Simulation summary

IrRh6Zn (space group P4/mmm, no. 123), substitutional Cu impurity at the Rh site (next to 4 Ir and 8 Rh), on 1 of 24 sublattice sites | HSE12s | density of states within about 0.4 eV of the Fermi level 0.598 states/eV per atom
Ga5Sr2Zn3 (space group P-4m2, no. 115) | LDA (remark: doubtful) | density of states within about 0.4 eV of the Fermi level 0.318 states/eV per atom
CaNi4Si6 (space group I-42m), Zn substituting for Si (8-fold site), 1 in 18 | PBEsol | density of states within about 0.4 eV of the Fermi level 0.364 states/eV per atom
Al2Cu4ScZn (space group P4/mmm, no. 123), neutral Cu antisite on the Sc site, 32-atom supercell | HSE06 | density of states within about 0.4 eV of the Fermi level 0.266 states/eV per atom
HfSe8TaTiZr (space group P2/m, no. 10) | r2SCAN+D3(BJ) | density of states within about 0.4 eV of the Fermi level 0.348 states/eV per atom | shear modulus (Hill average) 26.85 GPa | Young's modulus (Hill average) 64.90 GPa | energy of mixing from TiHf2TaSe8 and TiZr2TaSe8 in the P2/m structure 0.213 meV/atom | Poisson's ratio (Hill average) 0.209
Ag3AsO4 (space group P-43n), Al substituting for As, 1 in 4 | HSE06 | density of states within about 0.4 eV of the Fermi level 0.315 states/eV per atom
Al3Pt (space group Cmcm, no. 63), neutral vacancy on the Al sublattice (12-fold site), 32-atom supercell | HSE06 | density of states within about 0.4 eV of the Fermi level 0.254 states/eV per atom
MoS3SeTa (space group R3m, no. 160), substitutional As impurity at the Se site, on 1 of 4 sublattice sites | HISS | density of states within about 0.4 eV of the Fermi level 0.386 states/eV per atom
AlGa5Mg6 (space group Immm, no. 71) | HSE06 | density of states within about 0.4 eV of the Fermi level 0.298 states/eV per atom
C8Nb3Ta5 (space group R-3m, no. 166) | rMS-RPBEl | density of states within about 0.4 eV of the Fermi level 0.329 states/eV per atom
Au2MoPd2 (space group P-3m1, no. 164) | PBEsol | density of states within about 0.4 eV of the Fermi level 0.723 states/eV per atom
Pd9PtSn2 (space group P4/mmm, no. 123), substitutional Sb impurity at the Sn site, on 1 of 8 sublattice sites | HSE06 | density of states within about 0.4 eV of the Fermi level 0.511 states/eV per atom